Computed values

compound; space group; method; remark; highest optical phonon frequency at Γ [cm-1]
BeHgZn2Te4; P-4m2; DFT-PBEsol; without LO-TO splitting; 447